Crystal; Symmetry; System; Method; Remark; Net moment [μB/atom]; measured
Mn2Re2O7; I41/amd; -; DFT-r2SCAN; -; 0.0; -
Fe2PtNi; Cmmm; -; DFT (LDA); -; 1.6; -
La2NiS4; No. 139; -; DFT-r2SCAN; -; 0.2; -
Ni3Cu; No. 166; -; DFT-PBE; -; 0.4; -
Li5Fe2Mn5O12; No. 5; -; PBE+U; -; 0.2; -
W3VS5Se3; No. 156; -; optB86b-vdW; -; 0.1; -
praseodymium sesquioxide; No. 164; [0001] axis strained uniaxially by +1%; WC; -; 0.8; -
ReNiAs; No. 216; at the lattice parameters of ReNiSb; DFT-PBE; -; 0.8; -
TiVO4; -; sheet, +1.5% uniaxial strain in its plane, at right angles to a shortest lattice vector; DFT-PBE; -; 0.2; -
BaMnCoAs2; I-4m2; -; vdW-DF-C09; doubtful; 0.3; -
CaV4O8; No. 166; -; vdW-DF; -; 0.4; -
Pd2FeCo; No. 25; -; LAK; -; 1.4; -
MnNi3Al2; No. 123; -; DFT-PBEsol; -; 0.7; -
SmLaRh2Pt2; No. 44; +3% (001) biaxial strain, out-of-plane dimension fixed; DFT-PBE; -; 1.0; -
VS2; -; sheet, on the lattice of MoS2; DFT (LDA); doubtful: the smearing may have much effect on the result; 0.0; -
HfMn9O20; No. 12; -; PBE+U; -; 0.9; -
CuCo2CrO4; No. 12; -; DFT (LDA); -; 0.5; -
Gd4Mn3Ga8Sn8; No. 123; -; PBE+U; -; 1.0; -
FeZn13; No. 12; (001)-plane biaxial strain: +2%; DFT-PBE; -; 0.0; -
PdPtNi2; No. 99; -; DFT-PBE; -; 0.5; -
SrCaDySbO6; No. 216; -; DFT-PBE; -; 0.5; -
L11 CoPt; -; -; DFT-r2SCAN; -; 1.1; CoPt (L1_0, P4/mmm): saturation moment per atom 0.95 μB (sample only partially ordered, neutron diffraction)
CoPtNi2; No. 12; -; DFT-PBE; -; 0.9; -
MnBi2Te4; -; isolated sheet, +6% in-plane biaxial strain; WC; -; 0.7; -